Calculated properties

Q: What does r2SCAN give for Pu2C3-type gadolinium sesquicarbide?
A: The N(EF) is 0.13 per eV per atom.

Q: What does r2SCAN give for ReRaF6 (R-3m)?
A: The calculated Eg is 2.63 eV.

Q: What does r2SCAN give for GaRuLa (Pnma)?
A: The 4s orbital population per Ga atom (occupied states) is 1.1, the Ga 4s-band center vs. EF (occupied states) is -6.55 eV, the 4p orbital population per Ga atom (occupied states) is 1.9 and the Ga 4p-band center vs. EF (occupied states) is -2.40 eV.

Task: estimate the r²SCAN+rVV10 result for Tl3La2BiSe6 (C2/m).
Answer: calculated min. direct gap 1.84 eV and calculated band gap with SOC 0.74 eV

Q: What does r2SCAN give for In15Co2Eu3 (P4/mbm)?
A: The net magnetic moment μ is 0.00 μ_B/atom.

Task: estimate the r2SCAN result for V2Mg2BaO8 (R-3).
Answer: V–O nearest-neighbor distance 1.66 Å, Mg–O nearest-neighbor distance 2.07 Å and Ba–O nearest-neighbor distance 2.95 Å

Q: What does r2SCAN give for Ga3Na3GeO8 (R-3m)?
A: The 4p orbital population per Ge atom (occupied states) is 1.0, the occupied Ge 4p band center relative to the valence band maximum is -3.61 eV, the 2p orbital population per O atom (occupied states) is 5.0 and the occupied O 2p band center relative to the valence band maximum is -1.86 eV.

Task: estimate the r2SCAN result for Y2RhIrB2N2 (P-4m2).
Answer: 400–700 nm absorption cross section per volume of a sphere in water in the small-particle limit 17 μm²/μm³ and 700–1350 nm absorption cross section per volume of a sphere in water in the small-particle limit 7.9 μm²/μm³

Q: What does r2SCAN give for LaZnSn (P-6m2)?
A: The average atomic basin volume of lanthanum from Bader analysis is 25.1 Å³, the average atomic basin volume of zinc from Bader analysis is 22.0 Å³ and the average atomic basin volume of tin from Bader analysis is 32.2 Å³.

Task: estimate the r²SCAN+rVV10 result for Bi2Pt2Sr (P4/nmm).
Answer: real part of the relative permittivity at 633 nm -3.0 and imaginary part of the dielectric constant at a wavelength of 633 nm 17

Task: estimate the r2SCAN result for Rh2FeW (I4/mmm).
Answer: μ0M 0.60 T and spin polarisation P(EF) -27 %

Q: What does r2SCAN give for Zn3Ag2Zr (P4/mmm)?
A: The second-order elastic constant C11 is 129 GPa, the second-order elastic constant C12 is 98.2 GPa, the second-order elastic constant C13 is 97.5 GPa, the second-order elastic constant C33 is 122 GPa, the second-order elastic constant C44 is 70.3 GPa and the second-order elastic constant C66 is 56.0 GPa.

Task: estimate the r2SCAN result for AlMn2Hf2 (P4/mbm).
Answer: 400–700 nm absorption cross section per volume of a sphere in water in the small-particle limit 14 μm²/μm³ and 700–1350 nm absorption cross section per volume of a sphere in water in the small-particle limit 4.8 μm²/μm³

Q: What does r2SCAN give for LaScIr2Ga2 (P-3m1)?
A: The 5d orbital population per Ir atom (occupied states) is 8.1, the Ir 5d-band center vs. EF (occupied states) is -2.47 eV, the 4s orbital population per Ga atom (occupied states) is 1.2, the Ga 4s-band center vs. EF (occupied states) is -6.85 eV, the 4p orbital population per Ga atom (occupied states) is 2.2 and the Ga 4p-band center vs. EF (occupied states) is -3.00 eV.

Task: estimate the r2SCAN result for Ga3Ni4La2Ge (P-4m2).
Answer: interband contribution to ε2 at 3 eV 9.9 and interband contribution to ε2 at 5 eV 8.1

Task: estimate the r2SCAN result for Pu2Ba3NaO9 (Cm).
Answer: net magnetic moment μ 0.00 μ_B/atom